Simulation summary

| crystal | system | functional | remark | result |
|---|---|---|---|---|
| W(110) (clean surface) | H2O adsorbed on a full inhibitor layer of 1-hexyne (bound by BuCCH → C6H9* + ½ H2; 5.4 per nm²), 1.48 nm² cell | transition-state theory on optB88-vdW//r2SCAN+rVV10 | r2SCAN+rVV10 missed its lab check on layers' densities and losses | Arrhenius desorption activation energy of the intact molecule at 250 °C 0.30 eV; log10(k_des/s⁻¹) for molecular desorption at 150 °C 11.4; log10(k_des/s⁻¹) for molecular desorption at 250 °C 12.1; log10(k_des/s⁻¹) for molecular desorption at 350 °C 12.5; log10(k_des/s⁻¹) for molecular desorption at 450 °C 12.8 |
| amorphous HfO2 with 6.7×10¹⁴ OH/cm² | reaction [C4H9S]* + Y(MeCp)3 → MeCp* + [C4H9S]Y(MeCp)2 (Y(MeCp)3 = tris(methylcyclopentadienyl)yttrium) at a full inhibitor layer of butanethiol (bound by BuSH + OH* → C4H9S* + H2O; 3.3 per nm²), 1.19 nm² cell | r2SCAN+rVV10 | not checked against measurements; crowded by its periodic images; from a constrained structure, not a true saddle; one patch of a glass that a learned potential made | ETS − EIS, with the adsorbed state as initial state (IS) 1.28 eV |
| Mo(110) (clean surface) | reaction C3H4F3S* → C3H4F3* + S* at a full inhibitor layer of CF3C2H4SH (bound by CF3C2H4SH → C3H4SF3* + ½ H2; 5.9 per nm²), 1.54 nm² cell | transition-state theory on rev-vdW-DF2//r2SCAN+rVV10 | r2SCAN+rVV10 missed its lab check on layers' densities and losses; the loss may only thin the layer; the product can fall back, so it assumes a further step that takes 1 s; the products may lie far above their lowest places; the top and products are at different molecules of the layer; with estimated vibrations | log10(r_net / s⁻¹) per site at 150 °C, competing reactions neglected 4.2; log10(r_net / s⁻¹) per site at 250 °C, competing reactions neglected 3.4; log10(r_net / s⁻¹) per site at 350 °C, competing reactions neglected 2.9; log10(r_net / s⁻¹) per site at 450 °C, competing reactions neglected 2.5 |
| Ru(0001) + (2×2)-O_hcp at θ = 1/4 | HfCl4 adsorbed on a full inhibitor layer of aniline (bound by aniline → C6H6N* + ½ H2; 4.0 per nm²), less one molecule per cell,, 1.76 nm² cell | transition-state theory on rev-vdW-DF2//r2SCAN+rVV10 | not checked against measurements; with estimated vibrations | Arrhenius desorption activation energy of the intact molecule at 250 °C 1.71 eV; log10(k_des/s⁻¹) for molecular desorption at 150 °C -3.1; log10(k_des/s⁻¹) for molecular desorption at 250 °C 0.8; log10(k_des/s⁻¹) for molecular desorption at 350 °C 3.5 |
| uncovered cubic TaN(100) in a distorted form | reaction Mo(cht)(CO)3 → C10H7MoO3* + H* (by C-H scission, on the surface's metal atoms; Mo(cht)(CO)3 = tricarbonyl(cycloheptatriene)molybdenum), 1.54 nm² cell | r2SCAN+rVV10 | a structure isn't fully relaxed; the ideal slab's distortion is peculiar to this cell | dTS(C–H) of the bond cleaved in the reaction 1.62 angstrom; lower limit on the imaginary-mode wavenumber at the TS 806 cm-1; ZPE contribution to the energy of the transition state measured from the separated reactants -0.19 eV |
| pristine (100) surface of TiN | trimethylindium adsorbed on a full inhibitor layer of butanethiol (bound by BuSH → C4H9S* + ½ H2; 5.6 per nm²), less one molecule per cell,, 1.78 nm² cell | rev-vdW-DF2//r2SCAN+rVV10 | not checked against measurements; its electronic state is in doubt; the reference layer relaxed to a lower form | molecular ΔE_ads (negative for binding) -0.39 eV |
| hydroxylated rutile SnO2(110), with 4.7 terminal OH and 4.7 bridging OH per nm² | reaction O-H* + Ru(tmm)(CO)3 → O-Ru(CO)3(tmm·H)* (Ru(tmm)(CO)3 = tricarbonyl(trimethylenemethane)ruthenium) at a full inhibitor layer of (dimethylamino)trimethylsilane (bound by SiMe3(NMe2) + H* → SiC3H9* + C2H7N; 2.3 per nm²), less one molecule per cell,, 1.29 nm² cell | optB88-vdW//r2SCAN+rVV10 | not checked against measurements; sensitive to the slab's thickness | apparent barrier (transition state vs. separated reactants) 0.47 eV; ETS − EIS, with the adsorbed state as initial state (IS) 1.35 eV; ΔETS, inhibited minus uninhibited surface, each at its best site -0.05 eV; ΔE_rxn (separated reactants → adsorbed products) -0.80 eV |
| Cu2O(100) with 5.6 bridging OH per nm² (a model of copper's native oxide), carrying the product of O-H* + MoF6 → O-MoF5* + HF | H2 adsorbed, 1.43 nm² cell | r2SCAN+rVV10 | the precursor's own reaction is doubtful | minimum interatomic distance between H of the adsorbed molecule and O of the substrate surface 2.68 angstrom; Q_Bader(adsorbate) 0.00 e |
| amorphous SiO2 with 4.1 OH per nm² | HfCl4 adsorbed on a full inhibitor layer of (tert-butyl)(dimethylamino)dimethylsilane (bound by SiMe2(tBu)(NMe2) + H* → SiC6H15* + C2H7N; 2.1 per nm²), less one molecule per cell,, 1.45 nm² cell, gas at 10 Pa | transition-state theory on optB88-vdW//r2SCAN+rVV10 | not checked against measurements; one patch of a glass that a learned potential made; the slab has a lower form; with estimated vibrations | log10 of the equilibrium fractional coverage by the intact molecule at 250 °C, ignoring reactions -2.5 |
| Cu(111) (clean surface) | reaction [C7H8N]* + HfCl4 → Cl* + [C7H8N]HfCl3 at a full inhibitor layer of p-toluidine (bound by toluidine → C7H8N* + ½ H2; 4.0 per nm²), less one molecule per cell,, 1.48 nm² cell, gas at 10 Pa | transition-state theory on optB88-vdW//r2SCAN+rVV10 | not checked against measurements; from a constrained structure, not a true saddle; the products lie above the transition state; the top may be a constrained point on the way into the layer; with estimated vibrations | Arrhenius activation energy Ea with the adsorbed state as initial state, T = 250 °C 0.70 eV; lg(k/s⁻¹) for the reaction starting from the adsorbed state, 250 °C 6.4; log10 of the reactive sticking probability at 250 °C -5.0 |
| amorphous Al2O3 slab terminated by 7.2 F per nm² | reaction Ru(EtCp)2 → Ru(EtCp)* + EtCp* (Ru(EtCp)2 = bis(ethylcyclopentadienyl)ruthenium), 1.11 nm² cell, gas at 10 Pa | transition-state theory on HSE06-D3(BJ)//r2SCAN+rVV10 | r2SCAN+rVV10 missed its lab check on sticking probabilities; an unconfirmed saddle; crowded by its periodic images; one patch of a glass that a learned potential made; the saddle may be that of another motion; the slab has a lower form; with estimated vibrations | Arrhenius activation energy Ea with the adsorbed state as initial state, T = 250 °C 3.60 eV; lg(k/s⁻¹) for the reaction starting from the adsorbed state, 250 °C -21.8; log10 of the reverse rate constant in s⁻¹ at 250 °C 8.7; log10 of the site-normalized forward reaction rate in s⁻¹ at 250 °C, treating the reaction as irreversible -23.2 |
| bare Pt(111) | reaction Ru(tmm)(CO)3 → Ru(tmm)(CO)2* + CO* (Ru(tmm)(CO)3 = tricarbonyl(trimethylenemethane)ruthenium) at a full inhibitor layer of butylphosphonic acid (bound by BuPO3H2 → PC4H10O3* + ½ H2; 4.8 per nm²), 1.67 nm² cell, gas at 10 Pa | transition-state theory on optB88-vdW//r2SCAN+rVV10 | not checked against measurements; from a constrained structure, not a true saddle; the final products' energy is unknown; the inhibitors move aside, over an unknown barrier; with estimated vibrations | log10(r_net / s⁻¹) per site at 150 °C, competing reactions neglected -38.1; log10(r_net / s⁻¹) per site at 250 °C, competing reactions neglected -31.2; log10(r_net / s⁻¹) per site at 350 °C, competing reactions neglected -26.5 |
| amorphous MoO3 with 4.1 OH/nm² (model of the native oxide on Mo) | tricarbonyl(trimethylenemethane)ruthenium adsorbed on a full inhibitor layer of pyridine (bound by pyridine → C5H4N* + H*; 2.0 per nm²), less one molecule per cell,, 1.46 nm² cell, gas at 10 Pa | transition-state theory on optB88-vdW//r2SCAN+rVV10 | not checked against measurements; one patch of a glass that a learned potential made; with estimated vibrations | log10 of the equilibrium fractional coverage by the intact molecule at 250 °C, ignoring reactions -5.6 |
| clean CoSi2(111) terminated by a Si-Co-Si trilayer | reaction MoCl5 → MoCl4* + Cl* at a full inhibitor layer of butanethiol (bound by BuSH → C4H9S* + H*; 3.6 per nm²), 1.10 nm² cell | rev-vdW-DF2//r2SCAN+rVV10 | not checked against measurements; a product has no bond to the surface, and might desorb | ΔE_rxn (separated reactants → adsorbed products) -1.31 eV |
| Si(100)-(2×1) with two H per dimer, one on each dimer atom | reaction Mo(NtBu)2(NMe2)2 → MoC12H30N4(H)* (in which the surface's Si-H bond parts, with what it took from the surface in brackets; Mo(NtBu)2(NMe2)2 = bis(tert-butylimido)bis(dimethylamido)molybdenum), 2.36 nm² cell | r2SCAN+rVV10 | not checked against measurements | ΔE_rxn (separated reactants → adsorbed products) -0.42 eV |
| amorphous Ta2O5 with 4.7 OH per nm² after the reaction O-H* + MoO2(acac)2 → O-MoO2(acac)* + Hacac | reaction MoO2(acac)* + H2 → MoHO2* + Hacac, 1.27 nm² cell, gas at 10 Pa | transition-state theory on ωB97M-V//r2SCAN+rVV10 | not checked against measurements; one patch of a glass that a learned potential made; the precursor's own reaction is doubtful; the reference surface relaxed to a lower form; the slab has a lower form | Arrhenius activation energy Ea with the adsorbed state as initial state, T = 250 °C 1.53 eV; lg(k/s⁻¹) for the reaction starting from the adsorbed state, 250 °C -3.6; log10 of the reverse rate constant in s⁻¹ at 250 °C -0.2; EA (Arrhenius) for volatile product desorption at 250 °C 1.58 eV; log10[k_des(product) (s⁻¹)] at 250 °C 4.0; log10 of the reactive sticking probability at 250 °C -16.4 |
| a-Si3N4 slab terminated by NH2 (4.3 nm⁻²) and NH (4.3 nm⁻²) | reaction [C8H17O3P]H* + HfCp(NMe2)3 → [C8H17O3P]Hf(C5H5)(NMe2)2* + HNMe2 (HfCp(NMe2)3 = (cyclopentadienyl)tris(dimethylamido)hafnium) at a full inhibitor layer of octylphosphonic acid (bound by OctPO3H2 + NH2* → PC8H18O3* + NH3; 4.3 per nm²), less one molecule per cell,, 1.16 nm² cell, gas at 10 Pa | transition-state theory on HSE06-D3(BJ)//r2SCAN+rVV10 | not checked against measurements; its edge-sharing tetrahedra may be unusually reactive; one patch of a glass that a learned potential made; the reference layer relaxed to a lower form; the slab has a lower form; with estimated vibrations | log10(r_net / s⁻¹) per site at 150 °C, competing reactions neglected -21.5; log10(r_net / s⁻¹) per site at 250 °C, competing reactions neglected -18.6; log10(r_net / s⁻¹) per site at 350 °C, competing reactions neglected -16.6 |
| wurtzite CoO(0001) with 5.7 bridging OH per nm² (a model of cobalt's native oxide) | reaction O-H* + Ru(PhEt)(Et-chd) → O-Ru(PhEt)(Et-chd·H)* (Ru(PhEt)(Et-chd) = (1-ethyl-1,4-cyclohexadiene)(ethylbenzene)ruthenium), 1.40 nm² cell, gas at 10 Pa | transition-state theory on optB88-vdW//r2SCAN+rVV10 | r2SCAN+rVV10 missed its lab check on sticking probabilities; a lower path may exist; crowded by its periodic images; this method nearly closes the oxide's gap; with estimated vibrations | lg(k/s⁻¹) for the reaction starting from the adsorbed state, 250 °C 2.2 |
| Si0.5Ge0.5(100)-(2×1), with one H on each dimer atom | reaction Ge-H* + MoO2Cl2 → Ge-Cl* + MoHO2Cl, 1.22 nm² cell, gas at 10 Pa | transition-state theory on HSE06-D3(BJ)//r2SCAN+rVV10 | r2SCAN+rVV10 missed its lab check on sticking probabilities; one random arrangement of the alloy | Arrhenius activation energy Ea with the adsorbed state as initial state, T = 250 °C 0.84 eV; lg(k/s⁻¹) for the reaction starting from the adsorbed state, 250 °C 4.2; log10 of the reverse rate constant in s⁻¹ at 250 °C 9.5; log10 of the reactive sticking probability at 250 °C -7.0 |